Calculated properties

We ran r2SCAN+rVV10 on an isolated slab with 6 metal-atom layers built from bulk antipolar Pbca Hf$_{0.5}$Zr$_{0.5}$O$_{2}$ in the (100) orientation (cations ordered in alternating Hf and Zr planes, 4 H$_{2}$O added to each face of the 27 Å² surface cell, Miller indices for a 10.0 × 5.2 × 5.1 Å cell) (remark: not checked against measurements; some molecules are loosely bound and turn easily; sensitive to the arrangement of H) and found that its magnitude of the vacuum-level offset between the two faces is 0.01 eV and its ionisation potential shift relative to the clean slab (measured from the bulk valence band maximum, averaged over the two faces) is 0.10 eV.
When a free-standing (111) film of 5 cation layers cut from non-polar orthorhombic (Pbcn) ZrO2 (indexed on a 5.0 × 5.6 × 5.2 Å cell, with 4 H2O taken up on each face per 48 Å² cell) is calculated with LDA on r2SCAN+rVV10 geometries (remark: not checked against measurements; the Pbcn crystal isn't quite a minimum; some molecules are loosely bound and turn easily; sensitive to the arrangement of H), the magnitude of the vacuum-level offset between the two faces is 0.00 eV.
We ran LDA on r2SCAN+rVV10 geometries on an m-HfO$_{2}$ (010) slab in vacuum (P21/c, 6 cation layers) (H$_{2}$O adsorbed on both faces, 4 per 26 Å² on each) (remark: not checked against measurements; some molecules are loosely bound and turn easily; sensitive to the arrangement of H) and found that its magnitude of the vacuum-level offset between the two faces is 0.00 eV.